Simulation summary

aluminum nitride AlN, Sc_{Al}–Ti_{Al} center, charge -1, spin 1, about Cs symmetry, nucleus: Al with 4 N at 1.86 to 1.90 Å, 2.92 Å from the atom with the most spin, mean of 2 alike by hybrid DFT (HSE06) (remark: the isotropic part lacks core polarization) => principal ²⁷Al hyperfine value (smallest in size) 5.10 MHz, principal ²⁷Al hyperfine value (middle in size) 5.25 MHz, principal ²⁷Al hyperfine value (largest in size) 6.34 MHz
α-Al₂O₃, Os_{Al} center, charge +2, spin 3/2, about C3 symmetry, nucleus: Al with 6 O at 1.84 to 1.96 Å, 3.33 Å from the atom with the most spin, mean of 3 alike by hybrid DFT (HSE06) (remark: the isotropic part lacks core polarization) => principal ²⁷Al hyperfine value (smallest in size) 2.47 MHz, principal ²⁷Al hyperfine value (middle in size) 2.63 MHz, principal ²⁷Al hyperfine value (largest in size) 5.09 MHz